Simulation summary

Compound, Space group, Theory, Result
CdMn2Cl6, C2/m, r2SCAN+U+rVV10, area-normalized exfoliation energy 12.2 meV/Å²; E_exfol/atom 49 meV atom⁻¹; single-layer ionization energy (IE) 7.41 eV; 1L electron affinity 3.25 eV; layer thickness between outermost atomic planes 2.87 Å
Nb2NiSe5, Cmcm, r2SCAN+rVV10, area-normalized exfoliation energy 20.9 meV/Å²; E_exfol/atom 71 meV atom⁻¹; N(E_F) of the monolayer 0.23 per eV per atom; energy overlap between the valence and conduction bands of a single layer 0.06 eV; monolayer WF 5.29 eV
BiAuCl4, C2/c, r2SCAN+rVV10, area-normalized exfoliation energy 15.8 meV/Å²; E_exfol/atom 58 meV atom⁻¹; single-layer ionization energy (IE) 7.21 eV
InMo6Te6, C2/m, r2SCAN+rVV10, area-normalized exfoliation energy 21.7 meV/Å²; E_exfol/atom 78 meV atom⁻¹; N(E_F) of the monolayer 0.44 per eV per atom; monolayer WF 4.88 eV; layer thickness between outermost atomic planes 6.39 Å
Ba8Pd2As, P-1, r2SCAN+rVV10, area-normalized exfoliation energy 50.4 meV/Å²; E_exfol/atom 289 meV atom⁻¹; N(E_F) of the monolayer 0.67 per eV per atom; vacuum potential jump across the isolated layer 0.06 eV; net magnetic moment of the monolayer 2.62 μB per formula unit
Mn2PdTe6, P-31m, r2SCAN+rVV10, area-normalized exfoliation energy 26.4 meV/Å²; E_exfol/atom 120 meV atom⁻¹; N(E_F) of the monolayer 0.45 per eV per atom; monolayer WF 4.81 eV; net magnetic moment of the monolayer 6.26 μB per formula unit
Au2GeS3, Cmc21, r2SCAN+rVV10, area-normalized exfoliation energy 20.2 meV/Å²; E_exfol/atom 81 meV atom⁻¹; single-layer ionization energy (IE) 5.67 eV
LuOI, P4/nmm, r2SCAN+rVV10, area-normalized exfoliation energy 16.9 meV/Å²; E_exfol/atom 42 meV atom⁻¹; single-layer ionization energy (IE) 6.41 eV